First-principles data

HSE12s run on Y2FePt3Si4 (No. 21), substitutional gallium impurity at the silicon site (site 1 of 3), 1 in 12 (remark: doubtful: the average over energy may be far from the value at the Fermi level itself, and can even change the other way) finished: average DOS within approximately ±0.4 eV of the Fermi level = 0.298 states/eV per atom
PBEsol run on HfTa5C6 (No. 123) finished: average DOS within approximately ±0.4 eV of the Fermi level = 0.294 states/eV per atom
r2SCAN+rVV10 run on ordered Sn0.25Si0.75 (No. 12), substitutional gallium impurity at the tin site, 12.5% Ga finished: average DOS within approximately ±0.4 eV of the Fermi level = 0.120 states/eV per atom
PBEsol run on MnCoPt6 (No. 123), neutral platinum vacancy (next to 4 Mn and 8 Pt), 32-atom cell (remark: not the ground state) finished: average DOS within approximately ±0.4 eV of the Fermi level = 1.139 states/eV per atom, near-E_F spin polarization = -19.88 %, maximum local spin moment = 3.794 μB
HSE06 run on IrRhCuSi (F-43m), neutral Ir vacancy, 32-atom cell finished: average DOS within approximately ±0.4 eV of the Fermi level = 0.273 states/eV per atom
r²SCAN run on CrTiCN (No. 2) finished: average DOS within approximately ±0.4 eV of the Fermi level = 0.259 states/eV per atom, maximum local spin moment = 2.401 μB
HSE03 run on MnCoFe3Ni3 (I4mm) finished: average DOS within approximately ±0.4 eV of the Fermi level = 0.341 states/eV per atom, near-E_F spin polarization = -35.50 %, maximum local spin moment = 3.874 μB
HISS run on Au13Cu3 (No. 38), substitutional mercury impurity at the gold site (site 4 of 7), 1 in 26 finished: average DOS within approximately ±0.4 eV of the Fermi level = 0.214 states/eV per atom
PBEsol run on IrCo2Ag (No. 166) finished: average DOS within approximately ±0.4 eV of the Fermi level = 0.987 states/eV per atom, near-E_F spin polarization = -39.56 %, maximum local spin moment = 1.697 μB
r²SCAN run on ordered Hf0.5Zr0.5Al2 (No. 216), substitutional niobium impurity at the zirconium site, 1 in 4 finished: average DOS within approximately ±0.4 eV of the Fermi level = 0.372 states/eV per atom
PBEsol run on BaCaCuO3 (No. 2), substitutional rubidium impurity at the barium site, 1 in 6 finished: average DOS within approximately ±0.4 eV of the Fermi level = 0.105 states/eV per atom
OFR2 run on RuCoAl2 (No. 25), neutral carbon at an interstitial site, 24-atom cell finished: average DOS within approximately ±0.4 eV of the Fermi level = 0.418 states/eV per atom
HSE06 run on Mo3P (C2), As substituting for P, 1 in 8 finished: average DOS within approximately ±0.4 eV of the Fermi level = 0.560 states/eV per atom
HSE12s run on Mn3GeC (No. 140), substitutional nitrogen impurity at the carbon site, 1 in 8 (remark: doubtful: the result may owe much to the strain of another method's geometry) finished: average DOS within approximately ±0.4 eV of the Fermi level = 0.476 states/eV per atom, near-E_F spin polarization = -29.96 %, cell spin magnetic moment = 81.94 μB, maximum local spin moment = 3.631 μB
HSEsol run on LaGa3 (No. 194), neutral gallium vacancy, 24-atom cell finished: average DOS within approximately ±0.4 eV of the Fermi level = 0.323 states/eV per atom
HSE06 run on Mg3Ir2RhIn3 (No. 189) finished: average DOS within approximately ±0.4 eV of the Fermi level = 0.310 states/eV per atom